DFT results

At the r2SCAN shifted to the HSE06 gap level, monoclinic NaNd₂IrO₆ in P2₁/c shows a static refractive index n(0) of 2.38, an ε∞ of 5.68, a refractive index at 589 nm of 2.41, a Δn(λ → ∞) of 0.205, a Δn(589 nm) of 0.656 and an energy at which direct absorption first reaches 1 per micrometre of 1.64 eV.
At the r2SCAN+rVV10 shifted to the HSE06 gap level, Fr2AgScBr6 in Fm-3m shows a static refractive index n(0) of 1.92, an ε∞ of 3.68, a refractive index at 589 nm of 1.97, an Abbe number Vd of 24, an energy at which direct absorption first reaches 1 per micrometre of 4.31 eV and a calculated excess of the optical onset over the energy gap of 0.19 eV.